First-principles data

At the RPBE on r2SCAN geometries level, Co interstitial migration in molybdenum disilicide in I4/mmm, tetragonal (remark: not checked against measurements; may not be converged with the cell's size) shows a solution energy at the highest saddle (against bulk Co) of 5.32 eV.